Simulation summary

compound & case & functional & remark & outward E_kin of Br after escape (estimate for 6.36 eV recoil) [eV] & outward E_kin of Br after escape (estimate for 7.474 eV recoil) [eV] \\
\hline
hydroxylated monoclinic HfO2(-111) (2.3 terminal and 2.3 bridging OH per nm²) with OH replaced by Br at 3.1 per nm² & recoil ejection of Br from the surface, PKA: Br with 2 Br–Hf bonds to the surface, depth from topmost atom: 0.29 Å, direction: outward normal, cell: 1.31 nm², temperature: 0 K & r²SCAN molecular dynamics & not checked against measurements & 0.36 & 1.57 \\